Ge on Si's site near the interface of SiO2 on Si0.5Ge0.5(001) strained to Si (a-SiO2 side, 3.0 Å from interface 1, site with 4 O nearest neighbors) was studied in DFT-HSE06 (remark: one site in one model; shallow levels aren't counted), where its stable charge state q for EF anywhere in the Si0.5Ge0.5 band gap equals 0.00 e.